Relaxed structures from a DFT study of a Ga vacancy near the interface of Al2O3 on As-terminated In0.5Ga0.5As(001)

They can include metastable forms and reference structures, such as a clean host or a free molecule. Learned potentials proposed many of the starting structures, and made any amorphous part.

A periodic cell (Al116As112Ga47H8In48O162, net moment 1 μB), relaxed in HSE06:
493
Lattice="11.849 11.7451 0 -11.849 11.7451 0 -0.5169 -0.4714 31.2563" pbc="T T T"
As 4.153 4.756 0.206
As -3.763 7.753 0.192
As 0.909 12.461 0.189
As 7.954 13.786 0.219
As 4.145 16.423 0.182
As -3.782 19.504 0.235
As -10.999 12.447 0.252
As -3.934 13.835 0.257
As -1.262 16.519 0.284
As 0.611 18.184 0.257
As -1.177 4.84 0.39
H 5.255 5.789 0.389
H 5.227 17.471 0.407
As 0.665 6.529 0.494
As 3.415 9.345 0.625
As -2.292 9.702 0.606
As 9.56 9.693 0.609
In -6.498 8.852 0.972
As -9.26 11.207 1.369
In 5.739 8.739 1.546
In -0.127 14.467 1.51
In -0.036 2.805 1.632
Ga 2.62 11.476 1.596
In 5.707 14.681 1.647
Ga -3.442 11.728 1.718
Ga 8.497 11.755 1.731
In -6.162 14.724 1.72
In -0.224 20.211 1.729
Ga -2.872 5.97 1.784
Ga 2.498 17.442 1.764
Ga -2.866 17.647 1.792
Ga 2.616 5.757 1.89
In -0.206 8.638 1.856
As -4.881 10.118 2.949
As 4.033 19.074 2.895
As -4.498 4.444 3.039
As -7.839 13.147 2.984
As 4.089 13.068 2.979
As -1.839 13.113 3.066
As 10.037 13.178 3.079
As -4.474 16.189 3.093
As 1.291 21.823 3.104
As 4.168 7.222 3.184
As 7.218 10.189 3.178
As 1.347 15.857 3.215
As 1.42 4.181 3.325
As 1.352 10.145 3.283
As -1.748 19.012 3.45
As -1.783 7.324 3.465
In -6.243 11.726 4.509
In 5.627 17.606 4.46
Ga -3.363 8.813 4.602
In -0.31 11.64 4.629
In 5.624 11.687 4.614
In 11.596 11.685 4.569
Ga 2.808 14.505 4.621
Ga -3.186 14.587 4.558
Ga 8.638 14.627 4.56
Ga 2.773 20.427 4.566
In -0.184 5.708 4.737
In 5.717 5.756 4.675
Ga 2.767 8.665 4.67
Ga 8.644 8.774 4.723
Ga -8.957 14.552 4.703
In -0.158 17.392 4.722
As -7.764 10.205 6.041
As -4.579 13.109 6.024
As 7.284 13.135 6.044
As 4.149 16.059 6.022
As -1.859 4.274 6.124
As -4.657 7.263 6.051
As 7.282 7.264 6.14
As -1.917 10.199 6.096
As 4.099 10.186 6.121
As 10.058 10.226 6.122
As -10.439 13.072 6.074
As 1.384 13.063 6.077
As -1.845 15.998 6.131
As 1.417 18.973 6.08
As 4.167 4.296 6.19
As 1.402 7.219 6.156
In -0.202 2.801 7.542
Ga -3.246 5.799 7.536
In -0.267 8.711 7.541
In 5.713 14.601 7.549
Ga 2.769 17.496 7.536
Ga 2.759 5.761 7.614
In -6.192 8.744 7.559
In 5.698 8.735 7.611
Ga -9.121 11.603 7.583
Ga 2.723 11.625 7.599
Ga -3.223 11.68 7.557
Ga 8.664 11.688 7.557
In -6.105 14.535 7.609
In -0.197 14.543 7.563
Ga -3.191 17.52 7.587
In -0.204 20.433 7.563
As -4.569 4.325 9.047
As 1.367 4.285 9.039
As -1.861 7.243 9.029
As -4.569 10.196 9.034
As 7.32 10.21 9.045
As -1.817 13.099 9.029
As 4.121 13.116 9.036
As 10.042 13.114 9.033
As 1.388 16.046 9.014
As 4.102 18.965 9.02
As 4.112 7.234 9.061
As -10.473 10.143 9.067
As 1.348 10.152 9.05
As -7.735 13.074 9.061
As -4.546 16.05 9.072
As -1.816 18.986 9.052
In -0.222 -0.108 10.514
Ga 2.748 2.827 10.509
Ga -3.164 2.853 10.486
In -0.271 5.74 10.49
In 5.677 5.759 10.544
Ga -3.203 8.736 10.524
Ga 2.726 8.667 10.519
Ga 8.673 8.737 10.534
In -0.23 11.64 10.519
In 5.729 11.663 10.536
Ga -3.149 14.582 10.502
Ga 2.753 14.589 10.502
In -0.238 17.476 10.505
In 5.664 17.517 10.533
Ga 2.74 20.387 10.522
In -6.129 11.632 10.562
As 4.155 10.11 11.948
As 1.355 1.399 11.968
As -1.803 4.246 12.013
As 4.101 4.271 12.033
As -4.584 7.247 11.981
As 1.325 7.189 11.968
As 7.28 7.245 11.98
As -7.695 10.079 11.969
As -1.806 10.189 12.015
As 10.057 10.193 12.023
As -4.514 13.158 11.991
As 1.355 13.155 11.96
As 7.335 13.173 11.988
As -1.786 15.984 12.017
As 4.102 16.023 12.032
As 1.341 18.926 11.987
Ga -9.081 11.614 13.296
Ga 2.771 11.632 13.293
Ga -3.226 5.736 13.388
Ga -3.212 17.474 13.388
Ga 2.644 5.701 13.466
In -0.217 8.68 13.475
In 5.721 8.68 13.542
Ga -3.122 11.74 13.471
Ga 8.733 11.751 13.466
In -6.08 14.6 13.524
In 5.766 14.609 13.526
Ga 2.652 17.437 13.484
In -0.211 20.419 13.481
In -0.194 2.822 13.566
In -6.129 8.666 13.568
In -0.189 14.563 13.578
As -10.445 10.259 14.802
As 1.404 10.269 14.794
As -7.723 13.015 14.784
As 4.123 13.028 14.793
As -1.9 7.165 14.851
As 3.992 7.163 14.904
As -4.476 10.282 14.883
As 7.378 10.285 14.868
As -1.892 18.902 14.856
As 3.994 18.892 14.927
As -4.564 4.433 15.041
As -4.556 16.171 15.035
As -1.732 1.364 15.119
As 1.362 4.265 15.119
As -1.736 13.103 15.122
As 1.365 16.004 15.134
Ga -3.093 8.793 16.298
Ga 8.757 8.792 16.288
Ga -9.019 8.883 16.276
Ga 2.829 8.891 16.271
In -6.249 11.56 16.372
In 5.611 11.565 16.359
Ga -9.079 14.298 16.407
Ga 2.764 14.293 16.428
Ga -3.161 2.952 16.451
In 5.494 5.749 16.535
In -0.348 5.808 16.464
Ga -3.165 14.685 16.459
In -0.344 17.549 16.479
In -11.948 11.534 16.59
In -0.101 11.535 16.592
In 5.498 17.49 16.565
As -5.291 7.991 17.527
As 0.715 8.009 17.474
As 6.563 7.984 17.506
As 0.717 19.752 17.483
H -3.427 12.079 17.732
H 8.424 12.091 17.712
As -7.279 15.289 17.734
As -9.735 12.335 17.769
As 2.104 12.333 17.785
As -4.536 13.115 17.77
As 7.315 13.126 17.753
As 4.544 15.295 17.775
As -1.23 9.491 17.894
As -7.185 9.609 17.866
As 4.68 9.612 17.859
As -1.23 21.235 17.89
As -1.855 4.52 18.253
As -1.846 16.256 18.267
H 1.034 7.71 18.925
H 1.031 19.461 18.937
Al 3.031 3.948 19.446
Al 3.002 15.728 19.477
O 9.609 11.521 19.735
O 1.43 4.659 19.764
O -2.253 11.522 19.77
O 1.403 16.434 19.817
O -4.952 17.643 19.835
Al -0.148 3.749 19.867
O -4.976 5.922 19.857
Al 6.932 7.841 19.902
Al -4.947 7.854 19.93
Al -0.167 15.512 19.918
O 0.016 1.959 19.981
Al -3.216 5.726 19.984
O -0.005 13.725 19.999
Al -3.199 17.452 19.99
Al -10.26 12.789 20.082
Al 1.564 12.809 20.09
O -4.915 9.622 20.225
O 6.957 9.614 20.182
Al -4.372 13.487 20.2
Al 7.483 13.489 20.183
O -7.332 12.082 20.345
O 4.532 12.109 20.312
O -3.076 7.5 20.41
O -3.055 19.228 20.401
Al -1.435 1.056 20.499
O -2.699 2.339 20.527
Al -3.518 10.678 20.539
Al 8.346 10.67 20.505
Al -1.443 12.805 20.532
O 3.844 5.156 20.574
Al 5.636 10.825 20.596
O -2.711 14.089 20.552
O 3.82 16.923 20.607
Al -6.22 10.822 20.677
O -9.078 14.238 20.654
O 2.756 14.253 20.671
O -5.746 14.527 20.731
O 6.12 14.539 20.712
Al -7.339 13.692 20.792
Al 4.515 13.721 20.755
Al 5.496 5.744 20.886
Al -6.376 5.763 20.913
O 7.137 11.91 20.93
O -4.723 11.918 20.973
Al 2.155 5.833 21.052
O -6.41 7.525 21.134
O 5.471 7.51 21.088
Al 2.126 17.59 21.117
O -10.672 11.608 21.289
O 1.113 11.63 21.284
O 2.651 7.519 21.399
O 2.619 19.262 21.491
O -0.685 3.872 21.593
O -3.093 4.963 21.608
O 0.416 6.379 21.606
O -3.1 16.696 21.621
Al -2.015 8.253 21.674
O -0.685 15.613 21.654
O 0.392 18.119 21.723
Al -1.987 19.988 21.661
O -0.309 8.882 21.846
O -2.714 9.882 21.9
O 9.162 9.876 21.861
O -0.284 20.626 21.878
Al -2.488 3.33 22.018
Al 4.159 8.32 21.997
O 4.749 10.038 21.995
Al -7.721 8.318 22.078
O -7.113 10.034 22.071
Al -2.5 15.067 22.053
O -1.316 0.726 22.275
O -1.35 12.498 22.312
O -5.592 5.123 22.423
Al 1.095 7.856 22.37
Al -11.162 10.389 22.38
Al 0.638 10.401 22.371
O -5.595 16.865 22.422
O 2.014 4.759 22.513
O -7.425 14.378 22.523
O 4.441 14.398 22.5
Al -5.658 15.062 22.48
Al 6.204 15.065 22.464
Al 1.073 19.585 22.5
Al 0.215 4.98 22.637
O 7.824 14.299 22.648
O 2.019 16.509 22.565
O -4.04 14.295 22.683
Al 2.742 14.936 22.748
Al 0.218 16.703 22.735
Al 2.731 3.193 22.755
Al -3.911 5.882 22.934
Al -3.907 17.632 22.937
O -2.586 7.172 22.997
O 1.937 9.404 23.013
O -2.557 18.902 22.981
O -9.907 9.386 23.105
Al 9.778 10.854 23.199
Al -0.405 1.827 23.336
O 1.263 2.418 23.313
Al -2.12 10.849 23.251
O 1.26 14.181 23.311
Al -0.414 13.598 23.351
Al -7.051 10.959 23.637
Al 4.817 10.978 23.556
O -1.712 2.988 23.675
O 4.12 7.718 23.702
O 5.928 12.484 23.741
O -1.727 14.749 23.715
O -7.761 7.717 23.784
O -0.445 10.715 23.834
O -5.95 12.476 23.78
O -0.408 22.465 23.828
O -3.383 11.756 24.049
O 8.506 11.761 23.992
Al -4.37 13.22 24.047
Al 7.509 13.221 24.01
O 1.251 7.31 24.071
O 3.57 12.253 24.108
O -8.301 12.229 24.174
O -4.737 18.792 24.246
O 1.181 19.087 24.237
O -0.376 5.161 24.326
O -4.761 7.014 24.275
O 6.152 9.996 24.339
O -5.728 14.883 24.331
O 6.147 14.887 24.317
O -3.508 4.839 24.39
O -5.727 9.996 24.433
Al 4.673 13.674 24.434
O -3.52 16.602 24.416
O -0.38 16.909 24.43
Al 2.597 8.572 24.539
O -2.815 9.426 24.55
O 9.083 9.435 24.497
Al -7.204 13.665 24.459
O 3.237 3.27 24.633
Al -3.045 7.703 24.642
O 3.255 15.02 24.622
Al -3 19.46 24.611
Al -9.284 8.568 24.664
Al -6.458 7.168 24.825
Al 5.404 7.171 24.77
O 3.792 9.96 24.824
Al -1.864 4.275 24.907
O -8.08 9.946 24.931
Al 7.736 10.435 24.907
O 0.013 1.354 24.999
Al -4.142 10.441 25
O 0.027 13.125 25.006
Al -1.882 16.022 24.952
Al -5.163 4.636 25.102
Al -5.171 16.37 25.106
Al 1.552 2.355 25.225
Al 1.574 14.109 25.213
O 5.108 5.471 25.257
Al 0.82 6.123 25.307
O 5.102 17.205 25.28
Al -11.925 11.418 25.412
Al -0.108 11.451 25.407
Al 0.767 17.877 25.494
Al -8.819 11.424 25.734
Al 3.055 11.428 25.658
Al 3.597 4.596 25.815
O -3.937 13.408 25.836
O 7.956 13.386 25.798
Al 3.578 16.346 25.818
O 2.463 5.87 25.931
O 1.385 10.72 25.915
O -2.158 18.775 25.931
O -2.243 6.963 25.954
Al 5.35 9.829 25.957
O -10.468 10.68 26.003
O 2.46 17.644 26.018
Al -6.528 9.831 26.064
O 4.997 13.663 26.248
O 1.002 3.611 26.28
O 5.344 8.079 26.301
O 2.261 8.418 26.296
O -9.379 13.019 26.324
O 2.507 13.015 26.284
O -6.893 13.684 26.282
O 1.061 15.388 26.268
O -6.499 8.069 26.356
O 2.246 20.139 26.449
O -1.948 3.427 26.454
O 7.163 10.213 26.549
O -1.492 11.809 26.504
O 10.422 11.78 26.539
O -1.989 15.194 26.498
Al -2.27 1.643 26.604
O -4.74 10.253 26.641
Al -2.319 13.419 26.656
Al 6.605 14.056 26.738
O 6.854 15.819 26.74
Al -5.283 14.072 26.778
O -5.052 15.838 26.754
O 0.316 6.722 26.897
O 4.454 11.069 26.864
O -7.462 11.068 26.978
O 0.289 18.41 27.2
Al -1.252 7.553 27.251
O -0.68 9.251 27.256
Al 1.163 9.537 27.32
O 3.601 15.554 27.439
Al -1.499 19.458 27.388
O -0.626 21.009 27.417
O 3.516 3.832 27.459
Al 2.154 6.968 27.458
Al 3.567 13.738 27.522
Al 1.223 21.263 27.497
Al -8.319 13.757 27.556
Al 2.27 18.694 27.596
Al 1.15 3.607 28.007
Al 5.198 7.607 28.03
Al -1.184 10.823 27.997
Al 1.174 15.353 28.002
Al -6.55 7.587 28.085
Al 10.755 10.874 28.068
O 3.845 6.503 28.223
Al 7.797 9.977 28.183
O -3.269 20.147 28.199
Al -2.107 3.664 28.314
Al -5.024 4.81 28.342
Al -4.112 10.002 28.288
Al -5.103 16.593 28.341
O 3.943 18.227 28.298
O -2.414 1.885 28.376
O -5.171 6.544 28.406
O 6.606 6.6 28.411
O -3.377 8.45 28.354
O 0.514 11.108 28.358
O -2.447 13.675 28.427
O 6.957 13.717 28.396
O -4.931 13.755 28.436
Al -2.128 15.452 28.396
O -11.229 11.102 28.468
O 1.805 8.434 28.634
Al 4.805 11.163 28.626
O 1.925 13.839 28.628
O -0.439 15.87 28.62
O 1.916 2.088 28.689
O -0.451 4.055 28.704
O 1.701 5.268 28.704
O -2.763 11.116 28.722
O 9.126 11.07 28.724
Al -7.038 11.195 28.725
O 1.813 16.977 28.687
O -3.328 4.86 28.762
O -1.468 6.727 28.825
O -7.025 9.124 28.836
O 4.723 9.135 28.788
O -3.409 16.644 28.76
O 1.961 20.179 28.845
O 4.523 13.031 28.881
O -7.368 13.06 28.92
O -1.591 18.474 28.871
Al 3.618 4.88 28.979
O 6.625 11.091 28.964
Al 3.705 16.568 28.97
Al -0.014 17.586 28.98
Al -3.353 6.844 29.113
O -5.246 11.159 29.062
Al -3.427 18.566 29.113
O 3.024 11.021 29.179
Al -3.827 12.547 29.236
Al 8.039 12.498 29.19
O -6.422 15.837 29.214
O 5.5 15.798 29.219
Al 1.599 12.174 29.344
Al -0.063 5.696 29.352
O -8.714 10.969 29.499
Al -10.163 12.166 29.472
Al 3.072 9.265 29.577
Al -6.157 14.096 29.711
Al 5.733 14.051 29.671
Al -8.57 9.182 29.84
H 9.43 9.452 30.431
H -2.341 9.463 30.453

A periodic cell (Al116As112Ga47H8In48O162, charge -1), relaxed in HSE06:
493
Lattice="11.849 11.7451 0 -11.849 11.7451 0 -0.5169 -0.4714 31.2563" pbc="T T T"
As 4.185 4.569 0.125
As 0.934 12.466 0.215
As 7.941 13.789 0.248
As -3.805 13.859 0.195
As 4.152 16.463 0.201
As -3.753 7.738 0.317
As -10.912 12.291 0.287
As -3.737 19.434 0.273
H 5.373 5.471 0.413
As -1.239 16.537 0.392
H 5.253 17.497 0.392
As -1.161 4.764 0.469
As 0.648 18.186 0.482
As 0.695 6.436 0.553
As -8.545 9.252 0.633
As 3.462 9.333 0.628
As 9.566 9.663 0.622
As -2.289 9.697 0.722
In 5.78 8.657 1.541
In 0.047 2.686 1.637
In -6.113 8.804 1.599
Ga 2.649 11.451 1.598
In -0.094 14.462 1.559
As -9.081 11.414 1.689
Ga -3.408 11.828 1.739
In 5.718 14.677 1.678
Ga 8.51 11.717 1.759
In -6.296 14.101 1.811
In -0.195 20.299 1.798
Ga 2.721 5.587 1.852
Ga -2.826 5.921 1.898
In -0.177 8.563 1.901
Ga 2.614 17.444 1.902
Ga -2.88 17.599 1.909
As 4.108 13.05 3.007
As -4.529 16.032 2.994
As -4.472 4.393 3.114
As -1.787 13.133 3.134
As 10.079 13.116 3.106
As 4.21 7.127 3.166
As 7.231 10.139 3.196
As -4.873 10.46 3.248
As 4.178 18.938 3.172
As 1.349 21.835 3.223
As 1.662 3.912 3.33
As 1.387 10.107 3.289
As 1.398 15.839 3.277
As -1.707 19.026 3.491
As -1.729 7.282 3.568
Ga 2.819 8.603 4.639
In -0.265 11.617 4.639
In 5.653 11.652 4.624
In -6.677 12.235 4.584
Ga -3.193 14.633 4.57
Ga 8.688 14.563 4.587
In -6.059 17.388 4.635
In -0.023 5.542 4.698
Ga -3.313 8.867 4.703
In 11.613 11.647 4.662
Ga 2.841 14.466 4.675
In 5.717 17.468 4.677
Ga 2.829 20.41 4.68
Ga 8.656 8.739 4.764
In -0.129 17.39 4.755
Ga -8.711 14.234 4.857
As -4.576 13.128 6.034
As -1.8 4.24 6.122
As 1.449 7.16 6.138
As -4.585 7.263 6.128
As 4.123 10.141 6.12
As -7.722 10.242 6.082
As 1.414 13.025 6.117
As 7.314 13.089 6.074
As 1.447 18.943 6.145
As -4.562 18.952 6.146
As 4.213 4.266 6.226
As -1.846 10.207 6.169
As 10.062 10.184 6.181
As -10.447 13.018 6.19
As -1.816 15.995 6.16
As 4.168 15.963 6.15
In -0.211 8.655 7.546
In -0.191 2.786 7.604
Ga 2.8 5.728 7.623
Ga -3.167 5.782 7.561
In 5.722 8.693 7.612
In -6.156 8.759 7.583
Ga 2.758 11.577 7.615
Ga -3.226 11.689 7.565
Ga 8.68 11.653 7.599
In -0.176 14.527 7.575
In 5.761 14.521 7.626
Ga -3.164 17.509 7.611
Ga 2.794 17.466 7.597
In -0.181 20.405 7.61
Ga -9.118 11.54 7.66
In -6.041 14.551 7.667
As -1.803 13.093 9.046
As 4.136 18.961 9.043
As -4.518 4.302 9.063
As 1.402 4.27 9.068
As -1.807 7.221 9.066
As 4.134 7.212 9.081
As -10.464 10.101 9.14
As 1.38 10.111 9.069
As -4.536 10.193 9.066
As 7.33 10.171 9.072
As -7.705 13.062 9.083
As 4.143 13.055 9.087
As 10.051 13.088 9.076
As 1.405 16.013 9.054
As -4.5 16.058 9.133
As -1.799 18.965 9.093
Ga -3.141 2.833 10.52
Ga 2.779 2.804 10.528
In -0.231 5.714 10.524
Ga 2.755 8.639 10.543
Ga -3.171 8.723 10.539
In -0.212 11.615 10.511
Ga -3.117 14.571 10.536
Ga 2.777 14.557 10.527
In -0.221 17.449 10.532
In 5.702 17.5 10.535
In -0.208 -0.125 10.553
In 5.695 5.752 10.575
Ga 8.69 8.717 10.563
In -6.109 11.625 10.584
In 5.754 11.615 10.579
Ga 2.767 20.355 10.563
As 1.376 1.385 11.992
As -1.778 4.227 12.04
As -4.556 7.231 11.994
As 1.352 7.171 11.999
As -7.669 10.063 11.994
As 4.172 10.076 11.986
As -1.78 10.177 12.031
As -4.491 13.146 12.016
As 1.367 13.126 11.974
As 7.353 13.15 12.013
As 4.131 16.008 12.04
As 1.361 18.897 12.014
As -4.554 18.98 12.013
As 4.119 4.256 12.056
As 10.068 10.177 12.053
As -1.762 15.967 12.057
Ga -9.062 11.596 13.311
Ga 2.783 11.609 13.306
Ga -3.202 5.721 13.402
Ga -3.198 17.462 13.409
Ga 2.665 5.681 13.489
In -0.197 8.665 13.488
Ga -3.098 11.729 13.485
Ga 8.749 11.737 13.491
In -6.061 14.589 13.539
In 5.785 14.594 13.536
Ga 2.677 17.414 13.497
In -0.192 20.401 13.492
In -0.174 2.802 13.589
In -6.102 8.648 13.582
In 5.74 8.66 13.579
In -0.165 14.538 13.597
As -10.431 10.242 14.814
As 1.415 10.254 14.812
As -7.708 13.004 14.794
As 4.136 13.013 14.795
As 4.003 7.146 14.928
As -1.881 7.154 14.864
As -4.451 10.269 14.894
As 7.392 10.277 14.894
As -1.881 18.898 14.868
As 4.012 18.878 14.938
As -4.545 4.419 15.05
As -4.547 16.164 15.05
As -1.719 1.352 15.14
As 1.379 4.249 15.138
As -1.721 13.091 15.142
As 1.386 15.988 15.147
Ga -3.071 8.782 16.309
Ga 8.773 8.785 16.307
Ga -9.005 8.87 16.286
Ga 2.839 8.877 16.283
In -6.23 11.549 16.37
In 5.617 11.557 16.37
Ga -9.067 14.278 16.417
Ga 2.783 14.279 16.428
Ga -3.149 2.941 16.465
In -0.33 5.796 16.474
Ga -3.156 14.682 16.464
In -0.328 17.542 16.475
In 5.504 5.736 16.553
In -11.938 11.517 16.598
In -0.088 11.522 16.606
In 5.515 17.473 16.568
As -5.276 7.98 17.517
As 0.732 7.992 17.491
As 6.566 7.983 17.509
As 0.73 19.739 17.495
H -3.426 12.082 17.738
H 8.429 12.08 17.729
As -7.277 15.282 17.746
As -9.729 12.314 17.772
As 2.122 12.322 17.786
As -4.537 13.116 17.766
As 7.321 13.117 17.764
As 4.576 15.267 17.768
As -1.21 9.476 17.91
As -7.166 9.6 17.868
As 4.681 9.607 17.866
As -1.215 21.223 17.91
As -1.857 16.262 18.248
As -1.853 4.518 18.255
H 1.051 7.692 18.941
H 1.043 19.438 18.947
Al 3.017 3.952 19.439
Al 3.016 15.705 19.448
O -2.244 11.516 19.745
O 9.607 11.523 19.748
O 1.417 4.668 19.76
O -4.961 5.907 19.836
O 1.416 16.416 19.76
O -4.965 17.654 19.826
Al -0.157 3.755 19.872
Al -4.928 7.85 19.911
Al 6.918 7.853 19.903
Al -0.162 15.504 19.865
O 0.001 1.969 19.966
Al -3.206 5.719 19.984
O -0.005 13.717 19.967
Al -3.21 17.466 19.974
Al -10.276 12.8 20.067
Al 1.568 12.806 20.079
O -4.902 9.621 20.199
O 6.949 9.625 20.188
Al -4.389 13.492 20.195
Al 7.478 13.494 20.19
O -7.325 12.092 20.332
O 4.53 12.11 20.317
O -3.069 7.493 20.407
O -3.07 19.24 20.396
Al -1.439 1.062 20.51
O -2.708 2.345 20.534
Al -3.512 10.679 20.518
Al 8.338 10.681 20.514
Al -1.449 12.808 20.504
O -2.721 14.088 20.525
O 3.828 5.168 20.561
Al -6.214 10.825 20.639
Al 5.632 10.83 20.616
O -9.093 14.233 20.61
O 3.831 16.917 20.568
O 2.754 14.25 20.663
O -5.763 14.531 20.718
O 6.115 14.544 20.716
Al -7.36 13.702 20.777
Al 4.513 13.722 20.758
Al -6.364 5.754 20.884
Al 5.479 5.756 20.873
O 7.131 11.918 20.946
Al 2.143 5.841 21.045
O -4.719 11.916 20.954
O -6.388 7.519 21.096
O 5.457 7.521 21.086
Al 2.142 17.592 21.05
O -10.719 11.628 21.275
O 1.126 11.632 21.277
O 2.643 7.524 21.399
O 2.645 19.27 21.416
O -0.688 3.868 21.602
O -3.093 4.967 21.614
O 0.402 6.388 21.602
O -0.699 15.621 21.59
O -3.106 16.711 21.602
O 0.404 18.136 21.604
Al -2.009 8.255 21.669
Al -2.009 20 21.66
O -0.306 8.89 21.84
O -0.305 20.634 21.846
O -2.71 9.885 21.88
O 9.141 9.886 21.875
Al -2.5 3.331 22.029
Al -7.696 8.323 22.021
Al 4.147 8.327 22.007
O -7.103 10.039 22.034
O 4.743 10.044 22.011
Al -2.514 15.076 22.017
O -1.338 0.752 22.289
O -1.35 12.498 22.282
O -5.595 5.132 22.409
Al 1.091 7.861 22.372
Al -11.201 10.404 22.364
Al 0.644 10.406 22.362
O -5.609 16.875 22.4
Al 1.089 19.602 22.389
O 2.003 4.775 22.512
O -7.449 14.406 22.505
O 4.429 14.408 22.497
Al -5.676 15.073 22.463
Al 6.194 15.076 22.467
O 2 16.511 22.503
Al 0.203 4.992 22.639
Al 0.201 16.733 22.63
O -4.055 14.304 22.651
O 7.81 14.305 22.661
Al 2.725 14.942 22.725
Al 2.727 3.225 22.803
Al -3.915 5.897 22.932
Al -3.929 17.642 22.918
O -2.576 7.178 22.996
O -9.916 9.404 23.032
O 1.937 9.408 23.013
O -2.583 18.919 22.981
Al -2.118 10.857 23.228
Al 9.738 10.857 23.223
Al -0.418 1.855 23.34
O 1.253 2.44 23.325
Al -0.427 13.601 23.327
O 1.249 14.178 23.294
Al -7.052 10.98 23.6
Al 4.802 10.985 23.576
O -1.729 3.008 23.686
O -7.738 7.726 23.726
O 4.105 7.724 23.711
O -1.739 14.754 23.669
O -0.441 10.731 23.814
O -5.957 12.498 23.757
O 5.903 12.5 23.752
O -0.439 22.467 23.821
O -3.381 11.773 24.019
O 8.478 11.773 24.021
Al -4.378 13.234 24.022
Al 7.481 13.234 24.027
O 1.239 7.317 24.07
O -8.304 12.261 24.147
O 3.55 12.263 24.112
O 1.245 19.046 24.085
O -4.761 7.045 24.249
O -4.768 18.79 24.233
O -0.393 5.181 24.326
O -5.739 14.901 24.308
O 6.128 14.903 24.319
O -0.396 16.921 24.314
O -3.52 4.858 24.394
O -5.715 10.017 24.392
O 6.135 10.016 24.367
Al 4.646 13.69 24.435
O -3.534 16.602 24.378
O -2.803 9.444 24.522
O 9.045 9.438 24.515
Al -7.204 13.686 24.463
O 3.23 3.295 24.641
Al -3.046 7.722 24.635
Al -9.263 8.57 24.56
Al 2.582 8.578 24.552
O 3.233 15.038 24.605
Al -3.05 19.462 24.618
Al -6.457 7.181 24.799
Al 5.383 7.174 24.783
O 3.771 9.97 24.839
Al -1.875 4.294 24.915
O -8.079 9.968 24.864
Al -1.887 16.045 24.893
O -0.007 1.378 25.002
Al -4.133 10.456 24.974
Al 7.713 10.45 24.955
O -0.008 13.142 24.994
Al -5.162 4.639 25.109
Al -5.173 16.375 25.101
Al 1.533 2.369 25.239
Al 1.543 14.132 25.195
O 5.104 5.472 25.275
Al 0.81 6.133 25.311
O 5.113 17.219 25.268
Al 0.824 17.835 25.317
Al -11.973 11.447 25.4
Al -0.118 11.461 25.391
Al -8.816 11.443 25.697
Al 3.03 11.447 25.663
Al 3.588 4.611 25.839
O -3.952 13.413 25.81
O 7.905 13.412 25.817
Al 3.599 16.349 25.804
O 2.452 5.885 25.935
O 1.366 10.731 25.918
O 2.48 17.64 25.935
O -2.267 18.725 25.945
O -2.285 6.988 25.974
Al -6.519 9.841 26.011
Al 5.322 9.842 25.984
O -10.488 10.736 25.95
O 1.003 15.423 26.226
O 0.974 3.638 26.272
O -6.518 8.083 26.333
O 5.328 8.087 26.305
O 2.234 8.423 26.306
O -9.374 13.036 26.315
O 2.47 13.042 26.272
O -6.9 13.73 26.281
O 4.949 13.722 26.259
O 2.233 20.17 26.312
O -1.98 15.203 26.434
O -1.983 3.453 26.464
O -1.515 11.792 26.468
O 10.338 11.793 26.491
Al -2.32 1.668 26.618
O -4.728 10.234 26.608
O 7.116 10.239 26.589
Al -2.317 13.416 26.591
O -5.009 15.838 26.74
Al -5.283 14.077 26.79
Al 6.561 14.085 26.764
O 6.83 15.848 26.757
O 0.286 6.734 26.886
O -7.429 11.09 26.904
O 4.425 11.108 26.866
O 0.302 18.453 26.9
Al -1.262 19.292 27.241
Al -1.27 7.55 27.268
O -0.7 9.249 27.268
Al 1.142 9.542 27.328
O -0.697 20.993 27.257
Al 1.139 21.277 27.333
O 3.514 15.592 27.445
O 3.47 3.85 27.48
Al 2.131 6.964 27.483
Al 3.505 13.772 27.531
Al 2.155 18.712 27.47
Al -8.341 13.778 27.573
Al 1.129 3.654 28.002
Al 5.204 7.61 28.038
Al -1.207 10.829 27.979
Al 10.638 10.818 27.99
Al 1.121 15.396 27.963
Al -6.635 7.602 28.068
O 3.836 6.518 28.227
Al 7.703 10.005 28.25
O 3.842 18.255 28.247
Al -2.143 3.699 28.327
Al -4.14 10.011 28.276
O -2.44 13.679 28.35
Al -2.145 15.451 28.298
Al -5.074 16.6 28.329
O -2.466 1.924 28.384
Al -5.077 4.841 28.361
O -5.25 6.574 28.45
O 6.6 6.59 28.408
O -3.423 8.454 28.399
O 8.431 8.458 28.367
O -11.376 11.113 28.401
O 0.484 11.128 28.353
O -4.931 13.753 28.442
O 6.906 13.763 28.426
O 1.785 8.447 28.646
Al 4.759 11.205 28.632
O 1.866 13.869 28.606
O 1.784 20.181 28.648
O 1.851 2.104 28.662
O -0.483 4.08 28.715
O 1.658 5.325 28.691
O -2.782 11.112 28.7
O 9.058 11.108 28.712
Al -7.072 11.228 28.667
O -0.481 15.845 28.662
O -3.367 16.668 28.734
O 1.693 17.033 28.686
O -3.374 4.901 28.786
O -7.151 9.122 28.82
O 4.711 9.154 28.768
O -1.493 18.5 28.829
O -1.492 6.74 28.858
O -7.368 13.076 28.912
O 4.464 13.072 28.889
Al 3.64 4.899 29.007
O -5.296 11.136 29.028
O 6.557 11.161 28.997
Al 3.626 16.62 28.969
Al -3.4 6.859 29.14
Al -3.401 18.6 29.099
O -8.842 11.03 29.234
O 2.991 11.033 29.177
Al 7.993 12.536 29.204
Al -3.798 12.564 29.228
O -6.399 15.842 29.167
O 5.432 15.829 29.21
Al 1.563 12.195 29.343
Al -0.077 17.468 29.33
Al -0.081 5.707 29.395
Al -10.276 12.172 29.379
Al -8.793 9.265 29.583
Al 3.067 9.271 29.578
Al -6.161 14.114 29.744
Al 5.673 14.087 29.696
H 9.45 9.417 30.447
H -2.422 9.465 30.543
